Computed values

gas-phase dissociation SeMe(NEt2) → SeMe + NEt2
functional: PBE0-D3(BJ)//ωB97X-D3(BJ)
remark: not checked against measurements
bond dissociation energy (BDE) at 0 K: 1.92 eV

the gas-phase dissociation NbF4(NEtMe) → NbF4 + NEtMe
functional: PBE0-D3(BJ)//ωB97X-D3(BJ)
remark: not checked against measurements
bond dissociation energy (BDE) at 0 K: 2.97 eV

Se(NiPr2) + Cl channel of gas-phase SeCl(NiPr2) dissociation
functional: CCSD(T)//ωB97X-D3(BJ)
remark: not checked against measurements
bond dissociation energy (BDE) at 0 K: 2.49 eV

gas-phase dissociation Co(CO)2(NO)(py) → Co(CO)2(py) + NO, py: pyridine
functional: B2GP-PLYP-D3(BJ)//ωB97X-D3(BJ)
remark: not checked against measurements; spin-contaminated
bond dissociation energy (BDE) at 0 K: 2.10 eV

Sb(NCO)3(g) dissociating to Sb(NCO)2(g) and NCO(g)
functional: ωB97M-V//ωB97X-D3(BJ)
remark: not checked against measurements
bond dissociation energy (BDE) at 0 K: 3.35 eV

the gas-phase dissociation AlCl2(hmds) → AlCl2 + hmds, hmds: bis(trimethylsilyl)amido
functional: B2GP-PLYP-D3(BJ)//ωB97X-D3(BJ)
remark: not checked against measurements
bond dissociation energy (BDE) at 0 K: 4.94 eV

gas-phase dissociation Mo(MeCp)(NO) → Mo(NO) + MeCp
functional: CCSD(T)//ωB97X-D3(BJ)
remark: not checked against measurements; some of this molecule's thresholds have a large triples correction; a ground state's spin is unsure; spin-contaminated
bond dissociation energy (BDE) at 0 K: 3.81 eV

gas-phase dissociation MnCp(CO)(PH3) → MnCp(PH3) + CO
functional: PBE0-D3(BJ)//ωB97X-D3(BJ)
remark: not checked against measurements; a ground state's spin is unsure
bond dissociation energy (BDE) at 0 K: 1.25 eV